DFT results

1. tetragonal Zr2SrPbO6 in No. 123, 6 GPa: DFT-PBE change in volume -3.537 %
2. orthorhombic TiSnO3 in No. 38, 2.5 GPa: DFT-PBEsol change in volume -2.210 %
3. hexagonal MoHfN2 in No. 187, 5 GPa: DFT-r2SCAN change in volume -1.563 %
4. trigonal Zn5CdS6 in No. 156, 0.5 GPa: DFT-r2SCAN change in volume -0.648 %